We ran r2SCAN+U on barium cobalt neptunium oxide (Ba$_2$CoNpO$_6$) (Fm$\bar{3}$m) and found that its site-resolved magnetic moment (Co) is 2.57 Bohr magnetons and its site-resolved magnetic moment (Np) is 1.15 Bohr magnetons.
When magnesium palladium antimonide (MgPd$_6$Sb$_2$) (C2/m) is calculated with r2SCAN meta-GGA, the average interband ε₂ between 800 and 2500 nm is 35.
When magnesium nickel germanide (Mg$_2$Ni$_3$Ge$_2$) (Pmma) is calculated with r2SCAN meta-GGA, the Re ε$_r$ at 633 nm wavelength is -5.8 and the absorptive part ε$_2$ of the complex permittivity for 633 nm light is 18.
We ran r2SCAN meta-GGA on Au2ZnGa2 (P-3m1) and found that its bare plasma frequency ω$_{pl}$ is 6.07 eV, its rms band velocity at the Fermi level is 10.1 ×10⁵ m/s, its resistivity–mean free path product (ρλ) is 13.9 ×10⁻¹⁶ Ω m², its smallest principal plasma frequency is 6.06 eV, its Drude plasma energy (maximum over directions) is 6.07 eV and its ρ × λ (best axis) is 13.1 ×10⁻¹⁶ Ω m².